Calculations on Sc solute in trigonal Ni2Al3 (P-3m1) (rich limits set by the pure elements or spontaneous vacancies, ignoring other compounds) with r2SCAN meta-GGA (remark: this method missed its lab check; this route is in doubt) yield an equilibrium activation energy Q for diffusion via Al vacancies in the Ni-rich limit, measured from its lowest-energy site of 2.83 eV and an equilibrium activation energy Q for diffusion via Al vacancies in the Al-rich limit, measured from its lowest-energy site of 3.89 eV.
Calculations on dissolved Os in RhAl (Pm-3m) (rich limits set by the pure elements or spontaneous vacancies, ignoring other compounds) with optB86b-vdW on r2SCAN geometries (remark: the same calculation in r2SCAN missed its lab check; this route is in doubt) yield an equilibrium activation energy Q for diffusion via Al vacancies in the Rh-rich limit, measured from its lowest-energy site of 3.34 eV and an equilibrium activation energy Q for diffusion via Al vacancies in the Al-rich limit, measured from its lowest-energy site of 8.53 eV.